DFT results

## hexagonal In2GaAlO6 (space group No. 187)
DFT (r2SCAN) results
mh* (harmonic average over directions): 1.892 m0

## orthorhombic Y2BiSbO7 (space group No. 74), +1.8% shear strain between [001] and [010]
DFT-PBE results
mean nearest-neighbor separation: 2.132 Å
distance from antimony to the closest atom in its first coordination shell: 1.993 Å
longest Sb bond length in the first coordination shell: 2.006 Å

## monoclinic SnGe2Si (space group No. 8), +1.5% uniaxial strain along [100]
DFT-PBE results
lattice parameter along the a axis: 14.05 Å
lattice parameter b: 4.177 Å
unit-cell edge length c: 7.223 Å
crystallographic density Dx: 4.652 g/cm3
mean nearest-neighbor separation: 2.517 Å
distance from silicon to the closest atom in its first coordination shell: 2.463 Å

## Al4B2N3P3 (space group P3m1)
rev-vdW-DF2 results
cell volume per atom: 12.4 Å³ per atom